First-principles data

Within r2SCAN+rVV10 shifted to the HSE06 gap, Cs2SnI6 double perovskite is found to have a direct absorption coefficient at 589 nm of 7.4 per μm and a theoretical maximum power conversion efficiency of a 0.5 μm thick solar cell from direct absorption of 16.5 %.